DFT results

Formula, Space group, System, Method, Remark, Result
Cu₂AlBS₄, P1, -, DSH, -, median energy of the optical transitions 6.961 eV
HfNi4Zn2Ge, P4/mmm, -, MACE-MPA-0 (machine-learned potential), doubtful: it relaxed to a cell whose proportions differ from the given one's by over 8%, volume 13.1 Å³/atom
ScV2B6, P63/mmc, -, OFR2, -, energy of formation -0.79 eV/atom
HfZrCN, P4mm, -, optB88-vdW, -, volume 12.4 Å³/atom
AlGaN₂, P3m1, -, LAK, -, mean electron mass 0.25 m_e
WMo2S5Te, P3m1, -, vdW-DF2, -, volume 21.3 Å³/atom
LaCoGa5, P4/mmm, -, MACE-MPA-0 (machine-learned potential), -, energy of formation -0.45 eV/atom
Ge₂CdBr₆, P3̄1m, -, HSE06, -, calculated band gap 3.33 eV
chromium diarsenide, P6₃/mmc, -, PBEsol, -, shear modulus (Hill average) 47.19 GPa; Young's modulus (Hill average) 124.0 GPa; elastic constant C11 136.3 GPa; elastic constant C12 86.44 GPa; elastic constant C13 69.25 GPa; elastic constant C33 321.0 GPa
Ca₃Al₃Sn₂NbO₁₄, P321, -, LDA, doubtful: it includes the strain energy of another functional's geometry, energy of formation -2.88 eV/atom
Na₂CaMnP₂O₈, P3̄m1, -, PBEsol+SOC, -, "largest spin moment on one atom 4.483 μB; largest orbital moment on one atom, in size 0.000 μB"
NaBaLaBr₆, P3, "biaxial ε∥ = -0.5%, (0001) plane", TASK, doubtful, hole mass (harmonic mean over directions) 1.984 m_e